{"formula": "Li2GaAlO4", "sg": "P2/m", "case": "neutral Ga vacancy", "xc": "r²SCAN", "vacancy-induced change in total magnetic moment [μ_B]": 3}
{"formula": "AsIn7P6", "sg": "R3", "xc": "r²SCAN", "ion-clamped dielectric constant (r²SCAN)": 9.97}
{"formula": "Bi6C14Cs2Pb", "sg": "P-3", "xc": "r²SCAN+rVV10", "total magnetic moment per atom [μB per atom]": 0.00}
{"formula": "CdF16Mg3V4", "sg": "Immm", "case": "(101) slab", "xc": "r²SCAN+U", "remark": "may be polar", "surface energy [J/m^2]": 0.77}
{"formula": "BeB2O4", "sg": "I-42d", "xc": "HSE06", "total magnetic moment per atom [μB per atom]": 0.00}
{"formula": "CrRb2Se3", "sg": "C2/m", "case": "(11-1) slab", "xc": "r²SCAN+rVV10", "surface energy [J/m^2]": 0.23}
{"formula": "Al4Fe3Mn", "sg": "I4/mmm", "case": "(211) slab", "xc": "r²SCAN", "surface energy [J/m^2]": 1.95}
{"formula": "ZnSc3GaAl2O10", "sg": "P2/m", "xc": "r²SCAN", "surface energy weighted by Wulff facet area fractions [J/m^2]": 0.70, "area fraction of the dominant facet family in the Wulff shape [%]": 64, "particle flatness (Wulff model)": 3.28, "elongation of the Wulff shape": 1.04, "equilibrium crystal shape (ECS) sphericity Ψ": 0.70, "formation energy at a particle size of 5 nm [eV per atom]": -3.080}
{"formula": "As2K2Pd", "sg": "Cmcm", "xc": "r²SCAN+rVV10", "elastic shear modulus [GPa]": 9, "E-modulus [GPa]": 25}
{"formula": "B2BrCo4La3Si2", "sg": "P4/mmm", "xc": "r²SCAN", "elastic shear modulus [GPa]": 22, "E-modulus [GPa]": 61}
{"formula": "As6Pt9Te2", "sg": "Fm-3m", "case": "(111) slab", "xc": "r²SCAN+rVV10", "surface energy [J/m^2]": 0.76}
{"formula": "Ag3CuGe8Na20Se28", "sg": "P2", "xc": "HSEsol", "ρ_calc [g/cm^3]": 4.03}
{"formula": "BiS6Sc3", "sg": "Ia-3", "case": "(111) slab", "xc": "r²SCAN", "surface energy [J/m^2]": 0.42}
{"formula": "Er2RhSi3", "sg": "C222_1", "case": "neutral vacancy on the Er sublattice", "xc": "r²SCAN+rVV10", "remark": "4f moments left out", "vacancy-induced change in total magnetic moment [μ_B]": 0.00}
{"formula": "Hf2ILuO5", "sg": "P2_1/c", "xc": "r²SCAN+rVV10", "EST (hole) [eV]": 0.34, "position of the hole polaron level relative to the valence band edge [eV]": 1.03}
{"formula": "NiBi (nickel bismuthide)", "sg": "Cmcm", "case": "(010) slab", "xc": "learned potential, on a structure that it relaxed and DFT didn't", "hydrogen adsorption energy predicted by a machine-learning interatomic potential on a structure optimised by the potential rather than by DFT [eV]": 0.13, "sulfur adsorption energy predicted by a machine-learning interatomic potential on a structure optimised by the potential rather than by DFT [eV]": -0.52, "hydrogen adsorption energy minus sulfur adsorption energy from a machine-learning force field (MLFF), on an MLFF-optimised structure not optimised by DFT [eV]": 0.66}
{"formula": "KNi2Si2", "sg": "I4/mmm", "xc": "r²SCAN", "ρ_calc [g/cm^3]": 3.74, "cohesive energy Ec [eV per atom]": 4.07, "D(EF) [per eV per atom]": 0.457}
{"formula": "B2Ru5Ti2W", "sg": "P4/mbm", "xc": "r²SCAN", "calculated electronic band gap [eV]": 0.00}
{"formula": "C2HfMo", "sg": "R3m", "xc": "r²SCAN", "total magnetic moment per atom [μB per atom]": 0.00}
{"formula": "Zr3N4 (trizirconium tetranitride)", "sg": "P6_3/m", "lab value": "Zr3N4 (phase not stated): density 5.9 g/cm³", "xc": "r²SCAN", "ρ_calc [g/cm^3]": 5.21, "decomposition energy ΔEd (compound minus competing phases) [meV per atom]": 128, "cohesive energy Ec [eV per atom]": 6.85}
{"formula": "As3S4W2", "sg": "P312", "xc": "HSE06", "calculated minimum direct energy gap [eV]": 1.95, "calculated fundamental gap including spin–orbit effects [eV]": 1.10}
{"formula": "Cr3N4", "sg": "P-6m2", "xc": "r²SCAN", "total magnetic moment per atom [μB per atom]": 0.00}
{"formula": "Cr2Cu3IrO6", "sg": "C2/m", "xc": "r²SCAN+U", "remark": "the magnetic order is undecided", "largest site-resolved magnetic moment [μ_B]": 2.47, "saturation magnetic polarisation Js [T]": 0.52, "energetic preference for ferromagnetism over the lowest-lying alternative ordering [meV per magnetic atom]": 0.0}
{"formula": "Pb2LaCl2F5", "sg": "I4/mmm", "xc": "r²SCAN+rVV10", "calculated minimum direct energy gap [eV]": 4.42}